Calculated properties

formula & symmetry & method & result \\
\hline
GaMgCa & No. 189 & DFT (r2SCAN) & volume 24 Å³/atom \\
ThCuKSe$_3$ & No. 63 & r2SCAN, of the electrons alone & refractive index 2.389 \\